{"compound": "hexagonal GaPtTi", "space_group": "P6_3/mmc", "method": "r²SCAN", "vibrational Helmholtz free energy at 50 K [meV atom⁻¹]": 29, "vibrational Helmholtz free energy at 100 K [meV atom⁻¹]": 25, "vibrational Helmholtz free energy at 200 K [meV atom⁻¹]": 4, "vibrational Helmholtz free energy at 298 K [meV atom⁻¹]": -27, "vibrational Helmholtz free energy at 600 K [meV atom⁻¹]": -166, "vibrational Helmholtz free energy at 1000 K [meV atom⁻¹]": -410}